{"formula": "MgB7(011) with an Ir(111) overlayer", "xc": "r2SCAN+rVV10", "shortest distance across [Å]": 2.04, "interface dipole [eV]": 0.62}
{"formula": "TlBiTe2(0001) with a Mo2GaC(0001) overlayer", "xc": "r2SCAN+rVV10", "shortest distance across [Å]": 2.70, "interface dipole [eV]": 1.40}
{"formula": "Dy2O3(110) with a Cu2SnTe3(010) overlayer", "xc": "r2SCAN+rVV10", "shortest distance across [Å]": 1.92, "interface dipole [eV]": 1.32}
{"formula": "cubic La2O3(110) with a RuAl(110) overlayer", "xc": "r2SCAN+rVV10", "shortest distance across [Å]": 1.77, "interface dipole [eV]": 2.54}
{"formula": "BaAu2P4(001) with a KTaO3(110) overlayer", "xc": "r2SCAN+rVV10", "shortest distance across [Å]": 1.62}
{"formula": "Y2O3(110) with a PrCd(110) overlayer", "xc": "r2SCAN+rVV10", "shortest distance across [Å]": 2.35, "interface dipole [eV]": 1.87}
{"formula": "C2/m CuAl(11-2) on P42/mnm FeGa3(101)", "xc": "r2SCAN+rVV10", "shortest distance across [Å]": 2.33, "interface dipole [eV]": -0.12}
{"formula": "Sr2Si(100) with a Mo5Si3(100) overlayer", "xc": "r2SCAN+rVV10", "shortest distance across [Å]": 2.52, "interface dipole [eV]": 2.16}
{"formula": "Fm-3m Fe3Si(100) on P4/nmm BaZrN2(001)", "xc": "r2SCAN+rVV10", "shortest distance across [Å]": 1.96, "interface dipole [eV]": 3.23}
{"formula": "HfO2(010) [Pbca] with a Ti2GaN(0001) overlayer", "xc": "r2SCAN+rVV10", "shortest distance across [Å]": 1.99}
{"formula": "ferroelectric orthorhombic HfO2(110) with an AlB2(10-11) overlayer", "xc": "r2SCAN+rVV10", "shortest distance across [Å]": 1.53, "interface dipole [eV]": 1.83}
{"formula": "Ca2Si(001) with a Mg(10-11) overlayer", "xc": "r2SCAN+rVV10", "shortest distance across [Å]": 2.81, "interface dipole [eV]": 1.49}